DFT results

compound & space group & system & method & remark & result \\
\hline
titanium nitride & Fm$\bar{3}$m & (100) cleavage through a layer of substitutional Sc on Ti sites, areal density of Sc 2.79 per nm² (1 every 4 planar primitive cells), neutral cell, cut across a 2.12 Å interlayer gap, mixed Ti/N termination on each face & DFT-r2SCAN & not checked against measurements & change in the relaxed work of separation per Sc atom (its segregation energy from the crystal to the new surface, negative if it embrittles) -0.37 eV; relative change in the relaxed work of separation (from the pure crystal's) -5.6 %; relaxed work of separation (both faces together) 2.79 J/m² \\
rock-salt PbSe & Fm-3m & interstitial C & r²SCAN+rVV10 with HSE06 band edges & a lower state may be missing; spin-orbit coupling matters here, and is left out; this method missed its lab check & transition level above valence band (0/-1) 0.56 eV; transition level below conduction band (0/-1) 0.16 eV \\
wurtzite gallium nitride & P6$_{3}$mc & nitrogen–arsenic defect pair (N$_{\mathrm{i}}$–As$_{\mathrm{N}}$), spin-polarized, total moment 0 μB at charge state +3 and 1 μB at charge state +2 & DFT-r2SCAN & it has rearranged away from the named sites; one charge is never the lowest (negative U); one vibration describes it poorly; such barriers missed their lab check, and real ones can be far lower & classical capture barrier from the configuration-coordinate curves (hole capture at charge +2) 0.20 eV \\
a regular Hf-O bond near the interface of HfO2 on GaAs(110) & - & 1.8 Å into the amorphous HfO2 from interface 1, the upper (110) face of GaAs against HfO2, total charge 0, reaction: Hf-O + H2 → Hf-H + H-O & DFT-r2SCAN & one path at one site in one model; the reactants have a lower arrangement; not checked against measurements & forward barrier 1.03 eV \\
NH$_{2}$/NH-terminated β-Si$_{3}$N$_{4}$(0001) (6.0 and 6.0 nm⁻², respectively) & - & etch step (*N)2SiF2 + HF(g) + H2O(g) → (*N)SiF3 + *NH + H2O(g) (HF breaking the Si-N back bond, with H2O as the proton's relay; once the site has reacted with 1 HF; the site also has a dative bond to *NH2), periodic surface cell, 1.50 nm² in area & r²SCAN+rVV10 & not checked against measurements & reaction energy (from the separated reactants to the separated products) -0.74 eV; reaction energy (from the separated reactants to the adsorbed products, before desorption) -1.19 eV \\
F/SiO$_{2}$(101) (α-cristobalite, F coverage 4.9 nm⁻²) & - & one impact of a neutral 25 eV Ar atom, normal incidence, aim point 0.1 Å from the highest-lying Si, line–atom distances 0.72 Å (F, 1.3 Å above top) and 0.10 Å (Si, 0.1 Å below top), 0 K slab & r²SCAN molecular dynamics & one trajectory, not a mean & kinetic energy of the atoms that stay (at the run's end, after 276 fs) 6.13 eV; gain in potential energy (at the run's end, after 276 fs) 11.01 eV; energy carried off by the damping that stands for the surrounding solid (at the run's end, after 276 fs) 6.47 eV \\
SiH$_{3}$Cl(ads) → SiH$_{3}$(ads) + Cl(ads) on TiSi$_{2}$(111) (C54 phase, Si termination, F precoverage 15.4 nm⁻²) & - & slab area 1.36 × 10⁻¹⁴ cm² per cell & harmonic transition-state theory on r²SCAN+rVV10//rev-vdW-DF2 & the same calculation in rev-vdW-DF2 missed its lab check on clean surfaces' barriers; the layer has a lower arrangement that the search missed; the barrier may be too high, as the path starts above the reactants' lowest state; the surface itself rearranges; counts from the reactant's rearranged layer; the top may be too high, as its layer is in a higher form than the reactant's; may include a further rebuilding of the surface & log10 of the reaction probability per collision from the gas (300 °C, if the layer doesn't block it) -20.2 \\
excess carbon atom in a-W$_{2}$N & - & averaged over cells, excluding ZPE & PBEsol on rescaled r²SCAN geometries & not checked against measurements; the glass itself settled at a site, which makes this unsure; a most stable site has a host atom moved to another place, and a lower one may have been missed; a learned potential made the glass & solution energy at the most stable site (per atom, from diamond) -1.05 eV \\
4H-silicon carbide & - & molybdenum interstitial defect, 4H polytype, charge +2, spin 1, about Cs symmetry, nucleus: C with 4 Si at 1.85 to 1.89 Å, 4.02 Å from the atom with the most spin, mean of 2 alike & DD-PBE0 on HSE06 geometries & the ground state is unsure & isotropic ¹³C hyperfine coupling a 6.05 MHz; axial ¹³C hyperfine coupling b (A∥ = a + 2b) 1.07 MHz; net spin on the atom (in its Voronoi cell) 0.018 electrons \\
ditungsten carbide & P$\bar{3}$1m & vacancy-assisted antimony migration, substitutional on the W site, paired with V_W & DFT-r2SCAN & this method missed its lab check & activation energy of diffusion at a fixed vacancy concentration 1.85 eV \\
($\bar{1}$11) facet of monoclinic HfO$_{2}$ hydroxylated to 2.3 terminal and 2.3 bridging OH sites per nm² & - & band of the Hf-O stretch of O bonded to Hf and Ta (mixed with the antisymmetric Hf-O stretch of O bonded to three Hf and Ta; one mode per cell) at the reacting site after the step O-H* + TaCl5 → O-TaCl4* + HCl, computational cell 1.3 nm² in area & rev-vdW-DF2 & not checked against measurements; the product may have lower forms & infrared intensity (per cell, field normal to the surface) 4.2 km/mol \\
bixbyite In$_{2}$O$_{3}$(111) with a bridging hydroxyl coverage of 3.4 OH/nm² & - & reaction O-SnCl3* + H2O → O-SnCl2(OH)* + HCl (co-reactant's ligand exchange; following O-H* + SnCl4 → O-SnCl3* + HCl; the grafted Sn is bonded to one O and one OH of the surface), slab model with a 1.78 nm² lateral cell & r²SCAN+rVV10 & not checked against measurements & adsorption energy before reaction (negative if bound) -1.11 eV; reaction energy (from the separated reactants to the separated products) 0.53 eV; reaction energy (from the separated reactants to the adsorbed products, before desorption) 0.03 eV; desorption energy of the gaseous product 0.50 eV \\
HfZrO4 & Pc & Sc on Hf's site next to Ti on Hf's site, polar orthorhombic phase, Hf and Zr in alternate (001) planes, charge 0, spin 1/2, about C1 symmetry, nucleus: O with 1 Sc at 2.16 Å, 1 Ti at 2.16 Å, 1 Zr at 2.28 Å and 2 O at 2.40 to 2.48 Å, with the most spin & DFT-HSE06 & a lower, rearranged state exists & principal ¹⁷O hyperfine value (smallest in size) 67.5 MHz; principal ¹⁷O hyperfine value (middle in size) 70.0 MHz; principal ¹⁷O hyperfine value (largest in size) -288 MHz; core-polarization part of the isotropic ¹⁷O hyperfine coupling 103 MHz \\
substitutional tungsten (W_Ga) near the interface in an amorphous Al$_{2}$O$_{3}$-on-InGaZnO$_{4}$ stack, both layers amorphous & - & interface 2, depth 0.6 Å into a-InGaZnO$_{4}$, 5 oxygen neighbors & DFT-HSE06 & one site in one model & net spin moment (charge state 0) 1 μB; length of the W atom's shortest bond, to O (charge state 0) 1.778 Å; intrinsic atomic orbital (IAO) charge of the W atom (charge state 0) 1.50 e; largest Hirshfeld spin of one atom, on W (charge state 0) 0.78 μB \\
nickel & Fm$\bar{3}$m & [010] step on the (100) surface, obtained from the unreconstructed stepped (701) surface with single-layer steps and 12.1 Å terraces & RPBE on rescaled PBEsol geometries & the same calculation in r2SCAN+rVV10 missed its lab check & step formation energy per period 313 meV; step formation energy per length 88.0 meV/Å \\
silicon (100) surface in the 2×1 reconstruction with one chlorine atom bonded to each dimer atom & - & C atom (in C13H17HfO; bonded to 3 C and Hf; one of 2 alike) of reacted Hf(MeCp)2Me(OMe) (split into C13H17ClHfO (with Cl from the slab, with no bond to the surface) and CH3 (on Si)), coverage = 0.42/nm2 & r²SCAN ΔSCF on r²SCAN+rVV10 geometries & not checked against measurements; other products may be lower & core-level C 1s binding-energy shift (relative to C bonded to 3 C and Hf in gaseous Hf(MeCp)2Me(OMe)) -0.51 eV; initial-state part of the C 1s shift (relative to C bonded to 3 C and Hf in gaseous Hf(MeCp)2Me(OMe)) 0.32 eV; final-state (screening) part of the C 1s shift (relative to C bonded to 3 C and Hf in gaseous Hf(MeCp)2Me(OMe)) -0.83 eV \\
clean Cu(111) & - & one impact of a neutral 75 eV Ar atom, perpendicular incidence, impact site 0.1 Å from the centre of the largest hollow among the top atoms, path missing one top Cu by 1.36 Å and another top Cu by 1.47 Å, slab temperature 0 K, at the time of peak projectile force & PBEsol on r²SCAN geometries & not checked against measurements; one trajectory, not a mean & potential energy (relative to the slab at rest and the projectile far away) 35.13 eV \\
Zn$_{4}$SeS$_{3}$ & P$\bar{4}$3m & carbon replacing sulfur, chemically ordered alloy & DFT-HSE06 & the host's gap may be too narrow & transition level above valence band (0/-1) 0.95 eV; transition level below conduction band (0/-1) 2.08 eV; transition level above valence band (-1/-2) 1.83 eV; transition level below conduction band (-1/-2) 1.21 eV \\
CH$_{3}$CH(CH$_{2}$)CH$_{3}$ surface species on a NiAl(100) slab with aluminum termination & - & - & r²SCAN+rVV10//rev-vdW-DF2 & the same calculation in rev-vdW-DF2 missed its lab check & formation energy (against CH4(g) and H2(g)) 1.72 eV \\
surface reaction SiH$_{2}$Cl$_{2}$* → SiH$_{2}$Cl* + Cl* on NiSi (111), Ni/Si-terminated, carrying 1.9 EtCp per nm² beforehand & - & slab area 1.54 × 10⁻¹⁴ cm² per cell & optB88-vdW//rev-vdW-DF2 & the same calculation in rev-vdW-DF2 missed its lab check on clean surfaces' barriers; any barrier to entering the layer is left out; only an estimate, as no saddle converged & energy of the transition state relative to the gas-phase reactant -0.38 eV \\
amorphous gallium zinc oxide with an atomic Ga:Zn ratio of 2:1 & - & H atom (neighbours Ga at 1.52 Å (which has 3 O); nearest O at 2.54 and 2.80 Å) at an O vacancy holding one H (charge -1; as H on metal; the missing O was bonded to 3 Ga; nearest metals Ga at 1.6 Å, Ga at 1.7 Å, Ga at 2.2 Å, Zn at 3.3 Å and Ga at 3.5 Å) & HSE06 on r²SCAN geometries & such values missed their lab check, which had only other elements; a learned potential made the glass; metals trap two of the electrons & quadrupole coupling C_Q of ²H 0.085 MHz; field-gradient asymmetry η 0.03 \\
magnesium aluminate spinel & Fd$\bar{3}$m & phosphorus replacing magnesium & DD-RSH-CAM & the host's gap may be too wide & transition level above valence band (+3/+1) 6.05 eV; transition level below conduction band (+3/+1) 3.19 eV; transition level above valence band (+1/-1) 6.86 eV; transition level below conduction band (+1/-1) 2.38 eV \\
hydroxylated hexagonal La$_{2}$O$_{3}$(0001) (10.0 OH/nm²) & - & surface O atom (bonded to 2 La, and to Ta of the adsorbate; level with the adsorbate-free surface's top heavy atom) beside the adsorbed product of the step O-Ta(NMe2)4* + H2O → O-Ta(NMe2)3(OH)* + HNMe2 (earlier: Ta(NMe2)5 binds at O-H and loses NMe2 as HNMe2), coverage = 0.83/nm2 & r²SCAN ΔSCF on r²SCAN+rVV10 geometries & its lab check passed, but had no case like this; one of several forms of this termination; the surface is metastable, as it has a lower form; the substrate's O line converged slowly; the product may have lower forms & initial-state part of the O 1s shift (relative to the substrate's own line) 0.54 eV \\
monoclinic (P21/c) Hf0.5Zr0.5O2 with Cr on 12.5% of the cation sites and compensating vacancies on 3.12% of the O sites & - & stress-free, one quasi-random Hf14Zr14Cr4O62 cell & r²SCAN+rVV10 & - & mean Bader charge of Zr 2.67 e \\